According to transition-state theory on rev-vdW-DF2//r²SCAN+rVV10, the reaction O-H* + CoCp2 → O-Co(C5H5)* + CpH (CoCp2 = bis(cyclopentadienyl)cobalt) at a full inhibitor layer of (dimethylamino)trimethylsilane (bound by SiMe3(NMe2) + H* → SiC3H9* + C2H7N; 2.8 per nm²) on amorphous SiO2 with 4.1 OH/nm² (1.45 nm² cell, gas at 10 Pa) (remark: not checked against measurements; a higher saddle may lie on the way; from a constrained structure, not a true saddle; one patch of a glass that a learned potential made; the slab has a lower form; with estimated vibrations) has an Arrhenius parameter Ea for the rate constant from the adsorbed state at 250 °C of 2.89 eV, a log k (base 10, k in s⁻¹) for the surface reaction from the adsorbed state at 250 °C of -16.7 and a log10 γ (γ = reaction probability per collision) at 250 °C of -30.8. At the transition-state theory on ωB97M-V//r²SCAN+rVV10 level, the reaction O-H* + Ru(EtCp)(NC4H4) → O-Ru(EtCp)* + pyrrole (Ru(EtCp)(NC4H4) = (ethylcyclopentadienyl)(pyrrolyl)ruthenium) on β-Si3N4(0001) with 6.0 OH/nm² and 6.0 NH/nm² (1.50 nm² cell, gas at 10 Pa) (remark: r2SCAN+rVV10 missed its lab check on sticking probabilities; the slab has a lower form) shows an Arrhenius parameter Ea for the rate constant from the adsorbed state at 250 °C of 1.33 eV, a log k (base 10, k in s⁻¹) for the surface reaction from the adsorbed state at 250 °C of 0.4, a log10 of the rate constant of the reverse reaction in s⁻¹ at 250 °C of 9.1 and a log10 γ (γ = reaction probability per collision) at 250 °C of -10.0.